First-principles data

With DFT-r2SCAN, we obtain for antimony on the tantalum site (Sb(Ta)) in a sheet of W₂TaS₄Se₂ (1/5 substitution) an electronic DOS in a window of about ±0.4 eV centered on the Fermi energy of 0.227 states/eV per atom.

Calculations on NiCo₃Fe₄ (Pmmm) with r²SCAN+rVV10 yield an electronic DOS in a window of about ±0.4 eV centered on the Fermi energy of 0.679 states/eV per atom, a spin polarization around the Fermi energy of -60.36 % and a highest spin magnetic moment among all atomic sites of 3.106 μ_B.

Calculations on Ti substituting for V (13-fold site) in V3Pd2 (I4/mmm) (1 in 15) with DFT-r2SCAN yield a substitution energy of -0.45 eV.

With DFT-r2SCAN, we obtain for Ti substituting for Nb in NbCuIn2 (P4/mmm) (1 in 8) a unit-cell parameter a of 4.232 Å, a unit-cell edge length c of 4.010 Å, a mean dopant–neighbour distance over the 12 closest atoms of 2.927 Å and a volumetric strain based on volume per atom of -0.169 %.

Calculations on arsenic on the selenium site (As(Se)) (site 4 of 6) in TiHf₃S₂Se₆ (P3m1) (1/18 substitution) with r²SCAN+D3(BJ)-ATM+SOC (remark: doubtful: it includes the strain energy of another functional's geometry) yield a substitution energy of 2.25 eV.

With DFT-r2SCAN, we obtain for Sc₆GeTe₅ (C2/m) a unit-cell parameter a of 7.155 Å, a b-axis length of 12.40 Å, a unit-cell edge length c of 7.154 Å, a ρ of 5.442 g cm⁻³, a mean NN distance of 2.773 Å and a lattice parameter β (conventional cell) of 109.5 °.

Calculations on the CsCl-type RuTi(110) surface (6.5-Å-thick slab) with PET-OMAD-S (machine-learned potential) yield a surface formation energy of 2.66 J/m^2.

With rev-vdW-DF2, we obtain for palladium on the nickel site (Pd(Ni)) (4-fold site) in Ni₃RhCa₂Sb₄ (C222) (1/9 substitution) (remark: doubtful: it includes the strain energy of another functional's geometry) a substitution energy of -0.69 eV.